Calculated properties

Crystal  Space group  Case  Method  Remark  Result
hydroxylated (001) surface of anatase TiO2, bearing 4.7 terminal OH groups per square nanometre  -  reaction O-Ti(OEt)3* + H2O → O-Ti(OH)(OEt)2* + EtOH (co-reactant's ligand exchange; following O-H* + Ti(OEt)4 → O-Ti(OEt)3* + EtOH; the grafted Ti is bonded to one O and one OH of the surface), slab model with a 1.28 nm² lateral cell  r²SCAN+rVV10  -  H-O distance at the transition state (a bond that the reaction forms) 1.16 Å; Ti-O distance at the transition state (a bond that the reaction forms) 1.99 Å; O-H distance at the transition state (a bond that the reaction breaks) 1.25 Å; Ti-O distance at the transition state (a bond that the reaction breaks) 2.21 Å; lower bound on the transition state's imaginary frequency 750 cm-1
Ag  #225  rhodium diffusion by exchange with a vacancy, substituting for Ag, as a complex with a vacant Ag site  r2SCAN  -  Bader charge of Rh (in the lowest state) -0.24 e; magnetic moment of Rh (in the lowest state) 0 μB; relaxation volume (in the lowest state) -10.1 Å³; shortest Rh-Ag distance (in the lowest state) 2.86 Å
monolayer of MgCl2 stacked on an identically oriented SnS2 monolayer in the AbC AbC arrangement  -  stacking listed bottom to top, anions in uppercase, layers strained to a common in-plane lattice constant  rev-vdW-DF2 with spin-orbit coupling  not checked against measurements  valence band maximum relative to the vacuum above (at 0.28 of the way from Γ to M) -6.791 eV; share of the valence band maximum on layer 1 from the bottom 100 %; share of the valence band maximum on layer 2 from the bottom 0.00 %; conduction band minimum relative to the vacuum above (at M) -5.303 eV; share of the conduction band minimum on layer 1 from the bottom 99 %; share of the conduction band minimum on layer 2 from the bottom 1 %
β-Si3N4  #176  pair made of germanium on the silicon site and the nitrogen vacancy, charge +3, on the N site with 3 Si at 1.73 Å, atom: Si with 3 N at 1.66 Å, 2.4 Å from the defect  r2SCAN  -  Bader charge of Si (ground state) 2.98 e; change in the Bader charge of Si (from the perfect crystal) -0.13 e
clean (10-10) surface of AlN  -  F atom (bonded to C, and to Al of the surface) of intact adsorbed hexafluorobutadiene, adsorption density 1.08 nm⁻²  HSE06 ΔSCF on r²SCAN+rVV10 geometries  its lab check passed, but had no case like this; at best metastable, as a reacted form is lower  core-level F 1s binding energy (from the vacuum level of the adsorbate-free surface, calibrated to one measured line) 692.92 eV
amorphous multicomponent oxide with In, Ga and Zn cations in a mole ratio of 2:1:3  -  12 Ga atoms, defect-free, melt-quenched sample 6  r2SCAN  not checked against measurements; a learned potential made the glass  standard deviation over atoms of the initial-state Ga 1s shift 0.19 eV; lowest initial-state Ga 1s binding-energy shift (relative to their mean) -0.29 eV; highest initial-state Ga 1s binding-energy shift (relative to their mean) 0.33 eV
decomposition of SiH3OC(CH3)(CHC(CH3)(O))* into SiH2OC(CH3)(CHC(CH3)(O))* and H* on the Ni/Si termination of NiSi(010) (b < a < c axis convention)  -  -  harmonic transition-state theory on rev-vdW-DF2  this method missed its lab check on barriers; a lower, chelated state may have been missed; the barrier may be too low, as DFT didn't follow the whole path  log10 of the forward rate constant in s⁻¹ (200 °C) 11.9; log10 of the forward rate constant in s⁻¹ (300 °C) 12.2; log10 of the forward rate constant in s⁻¹ (400 °C) 12.3
α-Al2O3  #167  pair made of hafnium on the aluminum site and a hydrogen interstitial, total spin moment of 1 μB in the -1 charge state and 0 μB in the -2 charge state, with a metastable structure in the -1 charge state  r2SCAN  one vibration describes it poorly; such values missed their lab check  Huang Rhys factor (charge -1, from the geometry of charge -2) 52; effective phonon energy (charge -1, along the -1/-2 configuration coordinate) 27 meV; Huang Rhys factor (charge -2, from the geometry of charge -1) 34; effective phonon energy (charge -2, along the -1/-2 configuration coordinate) 41 meV; emission width at 0 K (hole capture at charge -2) 0.58 eV